Computed values

Formula, Space group, Functional, Remark, Highest optical phonon frequency at Γ [cm-1]
Mo-Pd compound MoPd8, #139, GGA-PBEsol, without LO-TO splitting, 220
TiCuPt3Al, Amm2, MACE-MPA-0 (machine-learned potential), without LO-TO splitting, 296
aluminum tin niobium oxide AlSn2NbO6, #38, MACE-MPA-0 (machine-learned potential), doubtful: it relaxed to a cell whose proportions differ from the given one's by over 8%; without LO-TO splitting, 646
strontium copper molybdenum oxide Sr3CuMoO6, #15, PET-OMat-S (machine-learned potential), without LO-TO splitting, 632
hafnium tin oxide Hf2SnO, #9, GGA-PBEsol, doubtful: it relaxed to a cell whose proportions differ from the given one's by over 8%; without LO-TO splitting, 532
C10H2Cl2O2S2, #14, r²SCAN+D3(BJ), without LO-TO splitting, 3243
Fe-Hf-Ga compound FeHf2Ga2, #127, PET-OMat-S (machine-learned potential), without LO-TO splitting, 272
YLuMg2P2O2, #10, MACE-MPA-0+D3(BJ) (machine-learned potential), without LO-TO splitting, 492
lead mercury telluride Pb3HgTe4, #215, GFN1-xTB (tight binding), without LO-TO splitting, 159
Sc2TaC2, C2/c, PET-MAD-S 1.6 (machine-learned potential), without LO-TO splitting, 682
LiSb3O8, #12, SevenNet-0 (machine-learned potential), without LO-TO splitting, 804
TiAgAl, P63/mmc, SG4, without LO-TO splitting, 314